Simulation summary

* missing oxygen atom in an amorphous InGaZnO$_4$ network quenched at 270 K/ps, S1 (168-atom structural model): r2SCAN + transition-state theory (remark: a learned potential made the glass; not checked against measurements; corrected for the glass's own relaxation) activation energy of the defect's diffusivity at charge +2, 100 to 400 °C 1.46 eV, log10 of the pre-exponential factor of the diffusion coefficient in cm²/s, q = +2, from 100 to 400 °C -1.0
* interstitial H in amorphous In-Ga oxide (In:Ga = 3:1), 180-atom sample no. 7: HISS + transition-state theory with r2SCAN prefactors (remark: a learned potential made the glass; the activation energy is too high, to judge by measurements; the highest saddle's energy is only estimated) activation energy of the defect's diffusivity at charge +1, 100 to 400 °C 1.20 eV, log10 of the pre-exponential factor of the diffusion coefficient in cm²/s, q = +1, from 100 to 400 °C -1.4